First-principles data

In₄Na₁₆S₇ [Cmmm] by r²SCAN+rVV10 => magnetic moment per atom 0.0 μ_B/atom
matlockite-type strontium fluorochloride by r²SCAN+D3 => magnetic moment per atom 0.0 μ_B/atom
NbTeCl3 [C2] by r²SCAN+rVV10 => magnetic moment per atom 0.0 μ_B/atom
RhSeCl [P63mc] by r²SCAN+rVV10 => magnetic moment per atom 0.0 μ_B/atom
SrSbTe₂ [P4/mmm] by r²SCAN+rVV10 => magnetic moment per atom 0.0 μ_B/atom
KH3F4 [R3] by r2SCAN => magnetic moment per atom 0.0 μ_B/atom
Mo₄WTe₄Se₆ [Cm] by PBEsol => magnetic moment per atom 0.0 μ_B/atom
TaBa₂N₃ [C2/c] by r2SCAN => magnetic moment per atom 0.0 μ_B/atom
SrLa2Ga2O7 [I4/mmm] by r2SCAN => magnetic moment per atom 0.0 μ_B/atom
V2CN [R-3m] by r2SCAN => magnetic moment per atom 0.0 μ_B/atom
Na2InSn [Pmmm] by PBEsol => magnetic moment per atom 0.0 μ_B/atom
MgLa₂Si₂Te₂ [R3m] by r2SCAN => magnetic moment per atom 0.0 μ_B/atom
NO₂BF₄ [I4̄] by optB86b-vdW => magnetic moment per atom 0.0 μ_B/atom
InGeCl3 [R3m] by r²SCAN+rVV10 => magnetic moment per atom 0.0 μ_B/atom
InScS₂Cl₂ [Pmm2] by r²SCAN+rVV10 => magnetic moment per atom 0.0 μ_B/atom
AuBiO₂ [C2/c] by r²SCAN+D4 => magnetic moment per atom 0.0 μ_B/atom